Simulation summary

PET-OMat-S (machine-learned potential) run on Cu₃Co₃V₂ in C2/m, -1.5% uniaxial strain parallel to [001] finished: strain-induced change in total energy = 0.999 meV/atom, uniaxial stress (+ tensile, − compressive) = -1.797 GPa
MACE-MPA-0 (machine-learned potential) run on Co₃NiSiPb in P3m1, -1.5% uniaxial strain parallel to [0001] finished: strain-induced change in total energy = 0.131 meV/atom, uniaxial stress (+ tensile, − compressive) = -0.205 GPa